Simulation summary

| formula | symmetry | method | result |
|---|---|---|---|
| As1 Nd1 O1 Pt1 | Pmmn, #59 | r2SCAN+rVV10 | cell volume per atom 17.8 Å3/atom |
| Li2MgH4 | Pbam | r2SCAN | magnetic moment per atom 0.00 μ_B/atom |